With r2SCAN+rVV10, we obtain for CdAlSbSe [Pmn21] a bulk modulus B_0 of 53 GPa.